smithsonite (zinc carbonate) by HSEsol -> calculated band gap 5.8 eV